Simulation summary

- individual H<sub>2</sub>S molecule on an unsupported, one-atom-thick h-BN membrane perforated by removing one six-atom ring, with each of the 6 rim atoms bonded to one hydrogen atom, at the bottom of the physisorption potential well: r²SCAN+rVV10 shortest interatomic distance between the molecule's hydrogen and the sheet's boron 3.13 Å, shortest interatomic distance between the molecule's sulfur and the sheet's hydrogen 3.34 Å, longest S-H bond length in the molecule 1.343 Å, greatest distance by which a membrane atom is displaced 0.36 Å, magnetic moment from the integrated net spin density 0.00 μB